formula & symmetry & method & energy of mixing from LiAsO3 and LiSbO3 in the R-3 structure [meV/atom] \\
\hline
rhombohedral Li2SbAsO6 & R3 & r2SCAN meta-GGA & 10.69 \\